HfPt₂Ag [I4/mmm]; HSE06; incompressibility 202 GPa
PdCu₂Sn₂ [P6̄m2]; PET-OMat-S (machine-learned potential); incompressibility 96 GPa